DFT results

* MnNaO4Rb2 [P21/m], point defect N_O (site 1 of 3), 1 in 16: r²SCAN+rVV10 net spin magnetisation per cell 7 μB, maximum atom-resolved spin moment 1.544 μB
* Ca2O4Sn [Pbam], point defect P_Sn, 1 in 4: HSE06 substitution energy 2.0 eV
* P2Sr [P21/c]: PET-OMat-S (machine-learned potential) atomic volume 25 Å³ per atom
* AlCuNi2 [R-3m], point defect Si_Al, 12.5% Si: r2SCAN N(E) within ~0.4 eV of EF 0.788 states/eV per atom
* BaCaIr2N2 [P-4m2], neutral Ba vacancy, 24-atom cell: r²SCAN+SOC (remark: doubtful) N(E) within ~0.4 eV of EF 0.429 states/eV per atom
* L10 VIr [P4/mmm], Co substituting for Ir, 1 in 16: HSE06 (remark: doubtful: the cells may differ in a second way, such as a distortion that only some of them made, so their differences needn't come from the stated change) N(E) within ~0.4 eV of EF 0.568 states/eV per atom
* Ni2Pd2PtZr [Imm2]: r2SCAN formation enthalpy -0.5 eV per atom
* AgCd2F12KLa2 [P-6]: vdW-DF2 (remark: doubtful: it includes the strain energy of another functional's geometry) mixing energy relative to KLaCdF6 and AgLaCdF6 in the P-6 structure -0.171 meV/atom
* Th2S2SeH2, As substituting for Se in a sheet, 1 in 4: optB86b-vdW net spin magnetisation per cell 0.998 μB, maximum atom-resolved spin moment 0.182 μB
* AsTa [P63/mmc]: SevenNet-l3i5 (machine-learned potential) formation enthalpy -0.5 eV per atom
* ordered NbPd2In0.5Ga0.5 [Pmmm]: PBEsol atomic volume 16 Å³ per atom
* ordered Cd0.5Zn0.5O(100) [Pna21], 11.8 Å film: HISS ionisation energy 6.8 eV
* Ga2La5 [C2/c]: PET-OMat-S (machine-learned potential) (remark: doubtful: it relaxed to a cell whose proportions differ from the given one's by over 8%) atomic volume 32 Å³ per atom
* AlAs2B2P [Imm2], point defect S_As, 1 in 18: PBEsol substitution energy 0.7 eV
* Pd4Pt4Si [Cm]: PET-MAD-S 1.6 (machine-learned potential) arithmetic mean of the Voigt and Reuss shear moduli 22.57 GPa, polycrystalline Young's modulus (Hill) 63.86 GPa, maximum phonon frequency at Γ (simulation cell) 219.8 1/cm, Poisson's ratio (Voigt–Reuss–Hill average) 0.415, longitudinal sound velocity vl (polycrystalline) 3.174 km s⁻¹, isotropic aggregate VS 1.212 km s⁻¹
* In3Al3PSb5 [P3m1]: LDA calculated energy gap between occupied and unoccupied states 0.000 eV
* Li2B2SeS3 [C2]: r2SCAN orientationally averaged effective hole mass (harmonic average) 0.469 mₑ, mixing energy relative to LiBSe2 and LiBS2 in the I-42d structure 2.768 meV/atom
* BrF3K2Pd(010) [Amm2], 9.9 Å film: r²SCAN+D3(BJ) ionisation energy 5.4 eV
* Lu4O2S2Te3 [C2]: MACE-MPA-0 (machine-learned potential) formation enthalpy -2.1 eV per atom
* C5Ge2Si5 [P3m1], point defect Ga_Si (site 3 of 5), 1 in 20: PBEsol N(E) within ~0.4 eV of EF 0.127 states/eV per atom
* BZr2 [R3m], neutral point defect V_Zr (site 1 of 4), 24-atom cell, Zr-rich: PBEsol defect formation energy 4.0 eV
* GeSe3Ti [R-3], two-dimensional structure, 1 layer: r²SCAN+rVV10 calculated band gap Eg 0.0 eV
* GaN2Y(11-20) [P3m1], 3.5 Å film: HSE06 E_vac − E_CBM 1.6 eV
* MgPt2Sc2 [P4/mbm], neutral point defect V_Sc, 30-atom cell, from the pure elements: r2SCAN defect formation energy 3.4 eV
* CdO [Pm-3n], (001) surface, 11.4 Å film: HSE06 surface formation energy 0.9 J/m² [experimental value: CdO (Fm-3m): mean surface energy = 0.5 J/m² (rough surface enthalpy from heat of dissolution of powder, heat of solution calorimetry)]
* Cd3Zn5S4Te4 [P3m1], Sb substituting for Te (site 4 of 4), 1 in 12: HSE06 calculated energy gap between occupied and unoccupied states 0.000 eV
* Ti3Cu2Al4 [C2/m], (001) surface, 6.8 Å film: r2SCAN mean NN distance 2.528 Å, film thickness (nucleus to nucleus) 5.181 Å, shortest interatomic distance d_min 2.424 Å
* Au2InNi2 [C2/c], point defect Ag_Au (next to 2 Au, 2 In and 6 Ni), 1 in 12: PBEsol substitution energy 0.3 eV
* As2Ga3In3P4 [Pmm2], neutral point defect O_i, 24-atom cell: r2SCAN calculated widest band gap in the vicinity of the Fermi level 1.016 eV, calculated energy gap between occupied and unoccupied states 1.016 eV
* ScAsS3 [P21/m]: PET-MAD-S 1.6+D3(BJ) (machine-learned potential) arithmetic mean of the Voigt and Reuss shear moduli 19.11 GPa, polycrystalline Young's modulus (Hill) 48.35 GPa, maximum phonon frequency at Γ (simulation cell) 363.5 1/cm, Poisson's ratio (Voigt–Reuss–Hill average) 0.265
* Ba2CuO3 [Immm], point defect As_O (next to 2 Cu), 1 in 15: MACE-MPA-0 (machine-learned potential) substitution energy 4.9 eV
* SbSc2Te(110) [P4/mmm], 14.5 Å film: r²SCAN+SOC N(E) within ~0.2 eV of EF 0.523 states/eV per atom